Calculated properties

hydroxylated ($\bar{1}$11) surface of monoclinic HfO$_2$ (2.3 terminal OH/nm², 2.3 bridging OH/nm², 2.3 H$_2$O/nm²), surface Hf atom (bonded to 6 O, and to F of the adsorbate; 1.8 Å below the adsorbate-free surface's top heavy atom; one of 2 alike) beside reacted XeF2 (split into Xe (with no bond to the surface) and 2 × F (on Hf)), 0.76 nm⁻² coverage by r2SCAN ΔSCF on r2SCAN+rVV10 geometries (remark: its lab check passed, but had no case like this; its calibration, in a metal, may not carry over; other products may be lower; less sure for a transition metal in a compound) -> Hf 4f7/2 core-level binding energy (CLBE, from the surface's pre-adsorption vacuum level, aligned to one measured peak) 21.04 eV